formula, space group, method, result
Y5Rh19P12, P-62m, r²SCAN, first-neighbor distance r(Rh–P) 2.26 angstrom; first-neighbor distance r(Y–P) 2.95 angstrom
C15H10Cl2O2, P-1, r2SCAN+rVV10 shifted to the HSE06 gap, computed excess of the optical onset over the energy gap 0.10 eV; photon energy hν at the 10 per micron onset of direct absorption 2.77 eV; optical absorption coefficient for vertical transitions at a wavelength of 589 nm 0.00 per μm; η_max of an ideal 0.5 μm thick solar cell (direct transitions only) 10.8 %